DFT results

## zinc-blende GaAs (F-43m), O on As's site next to interstitial H, charge +1, spin 1/2, about Cs symmetry
HSE06 results
remark: this charge is never the stable one
integrated spin density summed over all As sites: 0.25 electrons
integrated spin density summed over all Ga sites: 0.46 electrons
integrated spin density summed over all H sites: 0.23 electrons
integrated spin density summed over all O sites: 0.06 electrons